1. Sn2Ge3SeTe4 [R3m], (11-20) facet, 8.7 Å thin film: hybrid DFT (HSE06) avg. NN distance r_NN 2.774 Å, slab thickness between the outermost nuclei 6.478 Å, minimum atomic pair distance r_min 2.685 Å
2. PrNi2Ge2 [I4/mmm], La_{Pr} center, 1-in-5 replacement: MACE-MPA-0 (machine-learned potential) substitution energy -0.03 eV
3. Eu2CN2Cl2 [C2/m], (100) facet, 14.2 Å thin film: HSE12 calculated bandgap energy 2.35 eV
4. V4MnAl [P4/mmm], Nb_{V} center (next to 4 Al, 1 Mn and 9 V), 1-in-16 replacement: hybrid DFT (HSE06) mean density of states in a window of roughly ±0.4 eV centred on E_F 0.713 states/eV per atom
5. Ta6V7 [R-3m], (10-11) facet, 8.5 Å thin film: r2SCAN+SOC (remark: doubtful: it includes the strain energy of another functional's geometry) surface energy per unit area 2.91 J m⁻²
6. orthorhombic perovskite ScAlO3, Lu_{Sc} center, 1-in-8 replacement: hybrid DFT (HSE06) calculated widest band gap in the vicinity of the Fermi level 6.559 eV, calculated energy separation between the highest filled and lowest empty states 6.559 eV
7. RuAl2 [I4/mmm], Co_{Al} center, 1-in-32 replacement: hybrid DFT (HSE06) (remark: doubtful: the moment doesn't fit the electron count, so bands are partly filled on this k-mesh) calculated energy separation between the highest filled and lowest empty states 0.000 eV, net spin magnetic moment per cell 1.5 Bohr magnetons, largest on-site spin moment 1.750 Bohr magnetons
8. Hf2CoCuGe2 [P3m1]: AM05 calculated bandgap energy 0.00 eV
9. TiCo [Pm-3m]: DFT (r2SCAN) mean density of states in a window of roughly ±0.4 eV centred on E_F 0.647 states/eV per atom, spin polarisation in the vicinity of the Fermi level 63.14 %, largest on-site spin moment 1.285 Bohr magnetons
10. CsGeO6I [P312], neutral I interstitial, 27-atom cell, from the pure elements: r2SCAN+D3(BJ)-ATM E_f 2.28 eV
11. ZnInF5 [C2/c], neutral In vacancy, 28-atom cell: DFT-PBEsol (remark: doubtful: the cell isn't fully relaxed) net spin magnetic moment per cell 3 Bohr magnetons, largest on-site spin moment 0.389 Bohr magnetons
12. CaNiSi3 [I4mm], (100) facet, 6.1 Å thin film: BEEF-vdW mean density of states in a window of roughly ±0.2 eV centred on E_F 0.512 states/eV per atom
13. CuAu-type NbIr, Gd_{Nb} center, 1-in-16 replacement: MACE-MPA-0 (machine-learned potential) substitution energy 0.77 eV
14. InBi3Te4 [I4/mmm], (100) surface, 16.0 Å film: DFT-PBEsol vacuum work function 3.99 eV
15. Ti5Mn4Co [P4/mmm]: DFT-PBEsol cell volume per atom 12.7 A^3/atom
16. IrRhZn4Si2 [P-6m2]: DFT (LDA) mean density of states in a window of roughly ±0.2 eV centred on E_F 0.180 states/eV per atom
17. La2BiS [R-3m], Se_{S} center, x_Se = 14.3%: hybrid DFT (HSE06) mean density of states in a window of roughly ±0.4 eV centred on E_F 0.371 states/eV per atom
18. Ca2Zn3Ga4Sn [C222]: HISS mean density of states in a window of roughly ±0.4 eV centred on E_F 0.173 states/eV per atom
19. PtSSe [C2/m], nanosheet, 1 monolayer: DFT (r2SCAN) electron affinity χ 4.47 eV
20. Co2Ge3O8 [C2/m], (100) facet, 14.3 Å thin film: r2SCAN+rVV10 (remark: doubtful: the cells may be in different spin or electronic states, so their differences needn't come from the stated change) electron affinity χ 3.97 eV
21. Ba2SrTi2O7 [Cmmm]: SevenNet-0 (machine-learned potential) formation energy per atom -3.08 eV per atom
22. KScIn2Br6 [R3], V_{In}^× center (site 1 of 2), 30-atom supercell: DFT-PBEsol (remark: doubtful: the moment doesn't fit the electron count, so bands are partly filled on this k-mesh) net spin magnetic moment per cell 0.537 Bohr magnetons, largest on-site spin moment 0.140 Bohr magnetons
23. Sc2InGa4AlAs8 [Pm]: DFT-PBEsol formation energy per atom -0.37 eV per atom
24. LaSn, slab model of the (001) surface, ≈13 Å thick, La → Sr substitution at the outermost La sites: hybrid DFT (HSE06) mean density of states in a window of roughly ±0.2 eV centred on E_F 0.678 states/eV per atom